## Mn16O48BrCl15 (space group Pm)
HSE06+D3 results
volume: 18 Å³ per atom

## Al3Pd2Y (space group P6/mmm)
r2SCAN meta-GGA results
volume: 17 Å³ per atom